Calculated properties

## cubic Ge₅S₆ in F-43m, cubic
DFT (r2SCAN) results
shear modulus: 22 GPa
Young's modulus: 53 GPa

## (102) tetragonal Mg₂AuGa₈ surface in P4/mmm, tetragonal
DFT (r2SCAN) results
work function: 4.01 eV